Ga3Sr2(001) surface [Cmcm, #63], 4.3 Å thin film / r2SCAN+D3(BJ) / density of states within about 0.2 eV of the Fermi level: 0.428 states/eV per atom